First-principles data

Q: What does LAK on r²SCAN geometries give for an O atom (bonded to 3 In; 3.76 Å from the defect) at interstitial H (charge +1; as a hydroxyl; nearest metals In at 2.3 Å, Ga at 2.4 Å, Ga at 2.7 Å, In at 3.0 Å and In at 3.2 Å) in amorphous indium-gallium oxide (2:1 In:Ga) (remark: such values missed their lab check; a learned potential made the glass)?
A: The C_Q (e²qQ/h) of ¹⁷O is 2.43 MHz.

Task: estimate the DFT-r2SCAN result for an O atom (bonded to 3 In; to 3 In and 1 Ga without the defect; 2.39 Å from the defect) at interstitial H (charge +1; as a hydroxyl; nearest metals Ga at 2.5 Å, In at 2.5 Å, In at 2.6 Å, In at 2.6 Å and In at 3.1 Å) in amorphous In-Ga oxide (In:Ga = 3:1) (remark: such values missed their lab check; a learned potential made the glass).
Answer: C_Q (e²qQ/h) of ¹⁷O 3.83 MHz and electric-field-gradient (EFG) asymmetry η 0.84

Q: What does DFT-r2SCAN give for an O atom (bonded to 1 In, 1 Ga and 1 Zn; to 1 In, 1 Ga and 2 Zn without the defect; 3.72 Å from the defect) at interstitial H (charge +1; as a hydroxyl; nearest metals Zn at 2.3 Å, Zn at 2.5 Å, Ga at 2.7 Å, Ga at 3.0 Å and In at 3.0 Å) in melt-quenched amorphous InGaZnO₄ (quench rate 270 K/ps) (remark: such values missed their lab check; a learned potential made the glass)?
A: The C_Q (e²qQ/h) of ¹⁷O is 3.36 MHz and the electric-field-gradient (EFG) asymmetry η is 0.46.

Q: What does HSE06 on r²SCAN geometries give for an O atom (bonded to 4 Zn; 2.79 Å from the defect) at an O vacancy with one H 2.1 Å away (charge -1; as H on metal; the missing O was bonded to 1 Ga and 2 Zn; the metals nearest to the vacant site are Ga at 1.5 Å, Zn at 1.6 Å, Zn at 1.9 Å, Ga at 3.3 Å and Zn at 3.4 Å) in amorphous In-Ga-Zn-O (In:Ga:Zn = 1:1:4) (remark: such values missed their lab check; a learned potential made the glass; it may ionize in a larger cell; metals trap two of the electrons, and in HSE06 such forms are almost never as stable as charge +1)?
A: The C_Q (e²qQ/h) of ¹⁷O is 2.64 MHz.